Computed values

At the r2SCAN+SOC level, the point defect Cu(Y)^0 in Y2CuSe (R-3m) (periodic cell with 28 atoms) shows a density of electronic states g(E) within roughly 0.4 eV on either side of the Fermi level of 0.668 states/eV per atom.